Simulation summary

r2SCAN+rVV10 predicts that NaCdInSb2 in P2/m, no. 10 has a V/N of 29.4 Å3/atom.

r2SCAN+rVV10 predicts that Bi2CoTe5 in P-1, no. 2 has a V/N of 31.4 Å3/atom.

r2SCAN gives Zn2Ga2O5 in C2/m, no. 12 a V/N of 10.2 Å3/atom.

HSEsol predicts that Fr2AgInF6 in Fm-3m, no. 225 has a V/N of 18.6 Å3/atom.

r2SCAN+rVV10 gives Pt2IrTe6 in P-3m1, no. 164 (spin-unpolarized) a V/N of 24.6 Å3/atom.

r2SCAN+rVV10 predicts that HfTaMoSe6 in P-1, no. 2 has a V/N of 23.1 Å3/atom.

r2SCAN predicts that Ca3Co5Al2Si5 in Imm2 has a V/N of 15.6 Å3/atom.

r2SCAN gives Nb5Fe3 in P4/mmm, no. 123 a V/N of 15.6 Å3/atom.

r2SCAN+U predicts that GaV2O4 in I41/amd has a V/N of 10.5 Å3/atom.

r2SCAN predicts that PtAgC in C2/m, no. 12 has a V/N of 14.3 Å3/atom.

r2SCAN+rVV10 gives GeSbAsSe5 in P2_1, no. 4 a V/N of 27.3 Å3/atom.

r2SCAN gives Sr3AlWN5 in Cmcm, no. 63 a V/N of 18.7 Å3/atom.

r2SCAN+rVV10 gives AgGeSiTe4 in C2, no. 5 a V/N of 30.1 Å3/atom.

r2SCAN+rVV10 predicts that CsYSn4S10 in Cm has a V/N of 32.1 Å3/atom.

r2SCAN predicts that Be4O2(CON2) in Amm2, no. 38 has a V/N of 7.2 Å3/atom.

r2SCAN gives Co2Ni in Fd-3m, no. 227 a V/N of 11.3 Å3/atom.

r2SCAN+rVV10 predicts that TiMnAuP in P4/nmm, no. 129 has a V/N of 14.4 Å3/atom.

r2SCAN+U gives BaCuFeF6 in R-3m, no. 166 a V/N of 16.2 Å3/atom.

r2SCAN gives BeSc2SiO6 in P2_1/c, no. 14 a V/N of 8.6 Å3/atom.

r2SCAN gives Fe5Ta3O15 in C2/c, no. 15 a V/N of 12.2 Å3/atom.

r2SCAN+rVV10 predicts that V2MoSe6 in P-3m1 has a V/N of 20.5 Å3/atom.

r2SCAN gives NdY2ZrCr6Mn2Al6C6 in Cm, no. 8 a V/N of 13.8 Å3/atom.

r2SCAN predicts that SrCa4Si2 in P4/nmm, no. 129 has a V/N of 32.7 Å3/atom.

r2SCAN predicts that GaAl2BN4 in P2_1, no. 4 has a V/N of 10.1 Å3/atom.